First-principles data

compound & symmetry & system & functional & remark & result \\
\hline
Zr2C (dizirconium carbide) & R-3m & (11-20) surface plane, 8.3-Å-thick slab & PBEsol & - & surface energy σ 2.64 J/m^2 \\
LaY3Te4O4 & C2 & - & PBEsol & - & near-Fermi-level density of states (DOS, window half-width ≈ 0.4 eV) 0.222 states/eV per atom; enthalpy of mixing ΔH_mix from the Cmce end members LaTeO and YTeO 5.889 meV/atom \\
Mg2SeI2 & - & S replacing Se in a sheet, substitution level 1/7 & WC & doubtful: it includes the strain energy of another functional's geometry & substitution energy -0.20 eV \\
Cs2NiCl5 & I4mm & neutral Cs vacancy, supercell size: 32 atoms, reference: pure elements & WC & doubtful: it includes the strain energy of another functional's geometry & defect formation enthalpy ΔHf 5.39 eV \\